Simulation summary

When KBiP2Se6 (P21) is calculated with r²SCAN+rVV10 and r²SCAN (remark: signs depend on the cell's orientation), the piezoelectric stress coefficient (e14) is 0.02 C/m², the piezoelectric stress coefficient (e16) is -0.35 C/m², the piezoelectric stress coefficient (e21) is -0.82 C/m², the piezoelectric stress coefficient (e22) is -1.66 C/m², the piezoelectric stress coefficient (e23) is -0.24 C/m² and the piezoelectric stress coefficient (e25) is 0.00 C/m².